Simulation summary

Formula	Space group	System	Functional	Remark	Result
Mg4NiCu2	R-3m	(0001) surface, 7.0 Å film	HISS	-	DOS near EF (about ±0.2 eV) 0.486 states/eV per atom
cubic FeSeS	#198	(001)-oriented surface, slab thickness = 11.0 Å	DFT-PBEsol	-	theoretical smallest direct gap 0.392 eV
ScGaO3	C2/c	(001) surface, 7.9 Å film	DFT-PBEsol	-	surface energy σ 1.35 J/m^2
ZrTa8Nb2	C2/m	(001) surface, 7.1 Å film	DFT-HSE06	doubtful: it includes the strain energy of another functional's geometry	surface energy σ 2.71 J/m^2
trigonal La3Pt2CuIn3	#157	Sr replacing La (SrLa), 1/9 substitution	DFT-HSE06	-	energy of substitution 1.01 eV
monoclinic Zr2FeSi2	#12	(010)-oriented surface, slab thickness = 3.9 Å	DFT-HSE06	doubtful: it includes the strain energy of another functional's geometry	surface energy σ 2.58 J/m^2
tetragonal RbMnP	#129	neutral H interstitial defect (H_i), 24-atom supercell	HSEsol	-	DOS near EF (about ±0.4 eV) 0.404 states/eV per atom; degree of spin polarisation around EF 27.26 %
orthorhombic Co5B2Si	#69	Pt replacing Co (PtCo) (3-fold site), 1/20 substitution	DFT-PBEsol	-	energy of substitution 0.51 eV